## clean W(110) vs. amorphous SiO2 with 4.1 OH/nm², initial uptake of dichlorobis(cyclopentadienyl)hafnium after the inhibitor acetylacetone (enol) (100 Pa; a full layer wherever it stays), gas-phase precursor at a pressure of 10 Pa
transition-state theory on rev-vdW-DF2//r2SCAN+rVV10 (no better than guessing on published processes) results
remark: this method missed its lab check on sticking probabilities; first steps on ideal surfaces, not a film's selectivity; one patch of a glass that a learned potential made; the limits are for a further step that takes 1 s or no time; the reference surface relaxed to a lower form; the slab has a lower form; this approach missed its lab check on selectivity; uptake on SiO2 may be too low; uptake on W(110) may be too high
lower limit of log10 of the uptake-rate ratio W(110)/SiO2 at 150 °C: -16.5
lower limit of log10 of the uptake-rate ratio W(110)/SiO2 at 250 °C: -15.6
lower limit of log10 of the uptake-rate ratio W(110)/SiO2 at 350 °C: -15.0
log10(uptake rate on W(110) / uptake rate on SiO2) at 150 °C, upper limit: -4.3
log10(uptake rate on W(110) / uptake rate on SiO2) at 250 °C, upper limit: -3.2
log10(uptake rate on W(110) / uptake rate on SiO2) at 350 °C, upper limit: -2.5